HSE06-D3(BJ)//r2SCAN+rVV10 predicts that the etch step (*F)2(*O)2(*OH)GaF → the surface without it + GaF3(g) (GaF3 leaving; once the site has reacted with 3 HF) on pristine amorphous InGaZnO4 surface (simulation cell with a 1.16 nm² cross-section parallel to the surface) (remark: not checked against measurements; one patch of a glass that a learned potential made; other bonds change too) has a reaction energy (to the separated products) of 2.94 eV.
r²SCAN predicts that P_Si-S_O in α-quartz O2Si (charge -1, C1 symmetry, atom: the defect's P, with 3 O as neighbours) (remark: further local modes may be missing) has a single-atom (Einstein) wavenumber (stiffest axis, with all other atoms held) of 533 cm-1, a single-atom (Einstein) wavenumber (middle axis, with all other atoms held) of 477 cm-1 and a single-atom (Einstein) wavenumber (softest axis, with all other atoms held) of 453 cm-1.